First-principles data

Formula & Symmetry & System & Method & Atomic volume [Å3/atom] \\
\hline
W$_{3}$MoS$_{8}$ & Imm2, orthorhombic & -3% biaxial strain in the (010) plane & SevenNet-0+D3(BJ) (machine-learned potential) & 17 \\
La$_{2}$SbTe & Cmme, orthorhombic & - & r²SCAN+SOC & 35 \\
W3C & Pnma & - & DFT-r2SCAN & 13 \\
V$_{8}$Ta & I4/mmm, tetragonal & - & DFT-PBEsol & 14 \\